Simulation summary

crystal & case & theory & remark & result \\
\hline
aluminum substitutional impurity on the silicon site at the interface between SiO$_{2}$ and 4H-SiC(0001) & 1.74×10¹⁴ per cm² & r2SCAN meta-GGA & includes band bending; an idealized interface; this method failed its lab check & dopant-induced potential step at the SiO$_{2}$/SiC interface (positive when SiO$_{2}$ bands rise relative to SiC) 0.33 eV \\
N in place of Si at the interface of SiO2 on Si(001), rough model & 0.84×10¹⁴ per cm² & r2SCAN meta-GGA & another sort of site lies lower; an idealized interface; this method failed its lab check & dopant-induced potential step at the SiO$_{2}$/Si interface (positive when SiO$_{2}$ bands rise relative to Si) -0.03 eV \\
La in place of Si at the interface of SiO2 on Si(001), graded model & 0.42×10¹⁴ per cm² & r2SCAN meta-GGA & a nearly equal site gives another shift; includes band bending; an idealized interface; this method failed its lab check & dopant-induced potential step at the SiO$_{2}$/Si interface (positive when SiO$_{2}$ bands rise relative to Si) -0.38 eV \\
substitutional Bi impurity (Ge or Si site) at the SiO$_{2}$/Si$_{0.75}$Ge$_{0.25}$(001) interface & 1.66×10¹⁴ per cm² & r2SCAN meta-GGA & includes band bending; an idealized interface; this method failed its lab check & dopant-induced potential step at the SiO$_{2}$/Si$_{0.75}$Ge$_{0.25}$ interface (positive when SiO$_{2}$ bands rise relative to Si$_{0.75}$Ge$_{0.25}$) -0.35 eV \\
nitrogen substitutional impurity on the carbon site at the interface between SiO$_{2}$ and 4H-SiC(0001) & 1.74×10¹⁴ per cm² & r2SCAN meta-GGA & a nearly equal site gives another shift; includes band bending; a lone dopant may differ; an idealized interface; this method failed its lab check & dopant-induced potential step at the SiO$_{2}$/SiC interface (positive when SiO$_{2}$ bands rise relative to SiC) -1.24 eV \\
Ga in place of Si at the interface of SiO2 on Si(110), abrupt model & 0.8×10¹⁴ per cm² & r2SCAN meta-GGA & includes band bending; an idealized interface; this method failed its lab check & dopant-induced potential step at the SiO$_{2}$/Si interface (positive when SiO$_{2}$ bands rise relative to Si) 0.16 eV \\
B in place of Si at the interface of SiO2 on Si(111), abrupt model & 1.95×10¹⁴ per cm² & HSE06 hybrid DFT & includes band bending; an idealized interface; this method failed its lab check & dopant-induced potential step at the SiO$_{2}$/Si interface (positive when SiO$_{2}$ bands rise relative to Si) 0.31 eV \\
phosphorus substitutional impurity on the silicon site at the interface between SiO$_{2}$ and 4H-SiC(0001) & 1.74×10¹⁴ per cm² & r2SCAN meta-GGA & includes band bending; an idealized interface; this method failed its lab check & dopant-induced potential step at the SiO$_{2}$/SiC interface (positive when SiO$_{2}$ bands rise relative to SiC) -0.74 eV \\
substitutional As impurity (Ge or Si site) at the SiO$_{2}$/Si$_{0.5}$Ge$_{0.5}$(001) interface & 1.62×10¹⁴ per cm² & HSE06 hybrid DFT & includes band bending; an idealized interface; this method failed its lab check & dopant-induced potential step at the SiO$_{2}$/Si$_{0.5}$Ge$_{0.5}$ interface (positive when SiO$_{2}$ bands rise relative to Si$_{0.5}$Ge$_{0.5}$) -0.68 eV \\
Bi in place of Ge or Si at the interface of SiO2 on Si0.5Ge0.5(001) & 1.62×10¹⁴ per cm² & r2SCAN meta-GGA & includes band bending; an idealized interface; this method failed its lab check & dopant-induced potential step at the SiO$_{2}$/Si$_{0.5}$Ge$_{0.5}$ interface (positive when SiO$_{2}$ bands rise relative to Si$_{0.5}$Ge$_{0.5}$) -0.27 eV \\
interfacial P_Si in the graded model of SiO$_{2}$ on Si(110) & 1.59×10¹⁴ per cm² & HSE06 hybrid DFT & a nearly equal site gives another shift; includes band bending; an idealized interface; this method failed its lab check & dopant-induced potential step at the SiO$_{2}$/Si interface (positive when SiO$_{2}$ bands rise relative to Si) -0.60 eV \\
interstitial K at the SiO$_{2}$/Si(001) interface, rough model & 1.69×10¹⁴ per cm² & r2SCAN meta-GGA & a nearly equal site gives another shift; includes band bending; a lone dopant may differ; an idealized interface; this method failed its lab check & dopant-induced potential step at the SiO$_{2}$/Si interface (positive when SiO$_{2}$ bands rise relative to Si) -2.82 eV \\
F as an interstitial at the interface of SiO2 on Si(111), abrupt model & 1.95×10¹⁴ per cm² & HSE06 hybrid DFT & another sort of site lies lower; includes band bending; an idealized interface; this method failed its lab check & dopant-induced potential step at the SiO$_{2}$/Si interface (positive when SiO$_{2}$ bands rise relative to Si) 0.19 eV \\
interstitial hydrogen at an abrupt SiO$_{2}$/Si(110) interface & 1.59×10¹⁴ per cm² & HSE06 hybrid DFT & another sort of site lies lower; a nearly equal site gives another shift; includes band bending; an idealized interface; this method failed its lab check & dopant-induced potential step at the SiO$_{2}$/Si interface (positive when SiO$_{2}$ bands rise relative to Si) -0.29 eV \\
interstitial sodium at an abrupt SiO$_{2}$/Si(110) interface & 1.59×10¹⁴ per cm² & r2SCAN meta-GGA & includes band bending; a lone dopant may differ; an idealized interface; this method failed its lab check & dopant-induced potential step at the SiO$_{2}$/Si interface (positive when SiO$_{2}$ bands rise relative to Si) -2.26 eV \\
interstitial F atom at the GeO$_{2}$-on-Ge(111) interface & 1.79×10¹⁴ per cm² & HSE06 hybrid DFT & another sort of site lies lower; a nearly equal site gives another shift; includes band bending; an idealized interface; this method failed its lab check & dopant-induced potential step at the GeO$_{2}$/Ge interface (positive when GeO$_{2}$ bands rise relative to Ge) 0.47 eV \\